- Tm$_2$GeO$_5$ (Pnma): r2SCAN meta-GGA ΔE$_f$ -3.25 eV per atom
- Co$_2$FeN$_3$ (Imm2): r2SCAN meta-GGA ΔE$_f$ 0.05 eV per atom
- CsCo$_4$As$_{12}$ (Im$\bar{3}$): r2SCAN meta-GGA ΔE$_f$ -0.23 eV per atom
- GaSn$_2$Br$_5$ (Cmcm): r2SCAN meta-GGA ΔE$_f$ -0.71 eV per atom
- Li$_2$CaMgGa$_2$N$_4$ (Pc): HSEsol ΔE$_f$ -0.73 eV per atom
- TaRe$_{24}$Al$_4$ (I$\bar{4}$3m), spin polarisation off: r2SCAN meta-GGA ΔE$_f$ -0.13 eV per atom
- K$_2$Ba$_{10}$Si$_4$O$_{19}$ (P4/m): r2SCAN meta-GGA ΔE$_f$ -3.00 eV per atom
- NiMo$_2$O$_7$ (P$\bar{1}$): r2SCAN+U+rVV10 ΔE$_f$ -1.71 eV per atom
- V$_{27}$ON$_{26}$ (P$\bar{6}$m2), spin polarisation off: r2SCAN meta-GGA ΔE$_f$ -1.40 eV per atom
- Bi$_2$Zr$_6$O$_{15}$ (P$\bar{1}$): r2SCAN meta-GGA ΔE$_f$ -3.19 eV per atom
- Ac$_2$Ni$_2$Ga (Immm): r2SCAN meta-GGA ΔE$_f$ -0.34 eV per atom
- MnP-type FeP (Pnma): r2SCAN meta-GGA ΔE$_f$ -0.45 eV per atom [observed: formation enthalpy -28 kcal/mol (298 K)]
- NaLiMgSiTe4 (P21/c): HSE06 hybrid DFT ΔE$_f$ -0.73 eV per atom
- Ga$_5$Sb$_3$O$_{12}$ (Ia$\bar{3}$d): r2SCAN meta-GGA ΔE$_f$ -1.66 eV per atom
- C-type dipraseodymium trioxide: r2SCAN meta-GGA ΔE$_f$ -3.55 eV per atom [observed: formation enthalpy -1827.6 kJ/mol, or -3.7884 eV/atom (cubic, 298 K)]
- Cs5BiO4 (C2/m): r2SCAN+rVV10 ΔE$_f$ -1.38 eV per atom